Calculated properties

Within r2SCAN with semicore states, a Zn atom (bonded to 4 O at 1.87 to 2.10 Å) in a-InGaZnO₄ at a low density of 5.24 g/cm³ (defect-free quenched configuration #7) (remark: such values missed their lab check; a learned potential made the glass) is found to have a ⁶⁷Zn quadrupole coupling C_Q (eQV_zz/h) of -31.2 MHz.